RPBE ΔSCF on r²SCAN+rVV10 geometries run on bare Cu(100), B atom (bonded to 3 Cl, and to 2 Cu of the surface) of intact adsorbed BCl3, coverage 0.99 per nm² (remark: its lab check passed, but had no case like this) finished: B 1s binding energy (referenced to the Fermi level, calibrated to one measured line) = 191.56 eV